DFT results

Crystal, System, Functional, "Nearest-neighbour Zr–N distance, charge state -4 [angstrom]", off-centre displacement of the Zr atom at charge -4 [angstrom]
α-Si3N4, "Zr substituting for Si (Zr_Si), at the 6c position, 4 × N at ⟨d⟩ = 1.74 Å", DFT-HSE06, 2.09, 0.55